the learned potential PET-MAD, at its own relaxed structure and not DFT's predicts that Li2CaRu3P3 (space group P4/nmm) has a volume, as a learned potential alone relaxes it of 16.65 Å³ per atom, a formation energy, as a learned potential alone relaxes it of -0.855 eV per atom and an energy above rivals, as a learned potential alone relaxes it of 15 meV per atom.

the learned potential PET-OMATPES, at its own relaxed structure and not DFT's gives ClEuH4O3 (space group #11) a volume, as a learned potential alone relaxes it of 11.12 Å³ per atom, a formation energy, as a learned potential alone relaxes it of -1.661 eV per atom and an energy above rivals, as a learned potential alone relaxes it of 25 meV per atom.

the learned potential PET-OMATPES, at its own relaxed structure and not DFT's predicts that Ba4La2Ni3O10 (space group #69) has a volume, as a learned potential alone relaxes it of 15.70 Å³ per atom, a formation energy, as a learned potential alone relaxes it of -2.484 eV per atom and an energy above rivals, as a learned potential alone relaxes it of 119 meV per atom.

a learned potential, which relaxed it where DFT didn't predicts that LaNi4Pd6Sr (space group #191) has a volume, as a learned potential alone relaxes it of 16.65 Å³ per atom, a formation energy, as a learned potential alone relaxes it of -0.347 eV per atom and an energy above rivals, as a learned potential alone relaxes it of 106 meV per atom.

the learned potential PET-MAD, at its own relaxed structure and not DFT's predicts that Hf4In3 (space group #191) has a volume, as a learned potential alone relaxes it of 21.17 Å³ per atom, a formation energy, as a learned potential alone relaxes it of -0.207 eV per atom and an energy above rivals, as a learned potential alone relaxes it of 31 meV per atom.

a learned potential, which relaxed it where DFT didn't gives germanium oxide (space group #10) a volume, as a learned potential alone relaxes it of 10.95 Å³ per atom, a formation energy, as a learned potential alone relaxes it of -1.894 eV per atom and an energy above rivals, as a learned potential alone relaxes it of 112 meV per atom.

a learned potential, which relaxed it where DFT didn't gives Li5Sc2Nb2C3 (space group P-3m1) a volume, as a learned potential alone relaxes it of 16.96 Å³ per atom, a formation energy, as a learned potential alone relaxes it of -0.386 eV per atom and an energy above rivals, as a learned potential alone relaxes it of 52 meV per atom.

a learned potential, which relaxed it where DFT didn't gives MnPd3S4 (space group #218) a volume, as a learned potential alone relaxes it of 17.28 Å³ per atom, a formation energy, as a learned potential alone relaxes it of -0.581 eV per atom and an energy above rivals, as a learned potential alone relaxes it of 36 meV per atom.